Compound; Space group; Method; Remark; Energy of mixing from CdTe and CdO in the F-43m structure [meV/atom]
Cd₂TeO; P-4m2; vdW-DF-cx; doubtful: it includes the strain energy of another functional's geometry; 150.8